Simulation summary

## tetragonal TiMo5Al2 (space group P-4m2, tetragonal)
r2SCAN results
NN Ti–Mo separation: 2.47 Å
shortest Mo–Mo distance: 2.49 Å
NN Mo–Al separation: 2.76 Å

## cubic EuGaF6 (space group Fm-3m, cubic)
r2SCAN results
NN Ga–F separation: 1.89 Å
NN Eu–F separation: 2.23 Å

## α-Ta3P
r2SCAN results
NN Ta–P separation: 2.56 Å

## tetragonal calcium silicon nitride (space group I-42d, tetragonal)
r2SCAN results
NN Si–N separation: 1.75 Å
NN Ca–N separation: 2.43 Å

## trigonal Zr2Ni4InAl (space group P-3m1, trigonal)
r2SCAN results
NN Ni–Al separation: 2.50 Å
NN Ni–In separation: 2.53 Å
NN Zr–Ni separation: 2.62 Å

## monoclinic NaTl3U2Te6 (space group C2/m, monoclinic)
r2SCAN+rVV10 results
NN U–Te separation: 3.05 Å
NN Na–Te separation: 3.20 Å
NN Tl–Te separation: 3.37 Å

## monoclinic NaBiZnTe3 (space group P21/m, monoclinic)
r2SCAN+rVV10 results
NN Zn–Te separation: 2.64 Å
NN Bi–Te separation: 3.00 Å
NN Na–Te separation: 3.23 Å

## monoclinic C6H8N2O (space group P21/c, monoclinic)
r2SCAN+rVV10 results
NN H–O separation: 0.99 Å
NN H–N separation: 1.02 Å
NN C–H separation: 1.08 Å
NN C–N separation: 1.34 Å

## tetragonal Ca2Au4ZnSn3 (space group P-4m2, tetragonal)
r2SCAN results
NN Au–Sn separation: 2.64 Å
NN Au–Zn separation: 2.70 Å
NN Ca–Sn separation: 3.42 Å

## Mg3RhIn3 (space group C2/m)
r2SCAN results
NN Mg–Rh separation: 2.67 Å
NN Rh–In separation: 2.71 Å
NN Mg–In separation: 2.84 Å

## CaNi5In7 (space group Imm2)
r2SCAN results
NN Ni–In separation: 2.60 Å
NN Ca–In separation: 2.98 Å

## monoclinic C8H7CuF3N4O4S (space group Cc, monoclinic)
r2SCAN+rVV10 results
NN Cu–O separation: 1.90 Å

## trigonal NaSrBiCl6 (space group P-31c, trigonal)
r2SCAN+rVV10 results
NN Bi–Cl separation: 2.72 Å
NN Na–Cl separation: 2.84 Å
NN Sr–Cl separation: 2.88 Å

## trigonal Zr2Cu3AuAl2 (space group P3m1, trigonal)
r2SCAN results
NN Cu–Al separation: 2.52 Å
NN Au–Al separation: 2.63 Å
NN Zr–Cu separation: 2.66 Å

## orthorhombic Rb2AgSrI5 (space group Cmc21, orthorhombic)
r2SCAN+rVV10 results
NN Ag–I separation: 2.78 Å
NN Sr–I separation: 3.23 Å
NN Rb–I separation: 3.58 Å

## orthorhombic Pd2Ag2Au7 (space group Immm, orthorhombic)
r2SCAN results
NN Pd–Au separation: 2.74 Å
NN Ag–Au separation: 2.82 Å

## orthorhombic LaCe2Pd2Cu2Si4 (space group Immm, orthorhombic)
r2SCAN results
NN Cu–Si separation: 2.41 Å
NN Pd–Si separation: 2.42 Å
shortest Si–Si distance: 2.43 Å
NN Ce–Cu separation: 3.15 Å
NN La–Pd separation: 3.19 Å

## La2MnPd4As3 (space group P-4m2)
r2SCAN results
NN Pd–As separation: 2.47 Å
NN Mn–Pd separation: 2.56 Å
NN La–As separation: 3.23 Å

## C3H4LiN7O (space group P-1)
r2SCAN+rVV10 results
NN O–H separation: 1.00 Å
NN C–H separation: 1.08 Å
NN C–N separation: 1.31 Å
shortest N–N distance: 1.31 Å
NN Li–O separation: 1.96 Å

## Er4Os7Ge6 (space group Im-3m)
r2SCAN results
NN Os–Ge separation: 2.58 Å
NN Er–Os separation: 2.93 Å

## cubic ZrCoRuSn (space group F-43m, cubic)
r2SCAN results
NN Co–Sn separation: 2.76 Å
NN Zr–Co separation: 2.76 Å
NN Zr–Ru separation: 2.76 Å

## tetragonal BaAgO2 (space group P4/mmm, tetragonal)
r2SCAN results
NN Ag–O separation: 2.14 Å
NN Ba–O separation: 2.82 Å

## KAg2SbBr6 (space group R3)
r2SCAN+rVV10 results
NN Ag–Br separation: 2.76 Å
NN Sb–Br separation: 2.76 Å
NN K–Br separation: 3.18 Å

## tetragonal Ni9IrGa2 (space group P4/mmm, tetragonal)
r2SCAN results
NN Ni–Ga separation: 2.49 Å
shortest Ni–Ni distance: 2.51 Å
NN Ni–Ir separation: 2.52 Å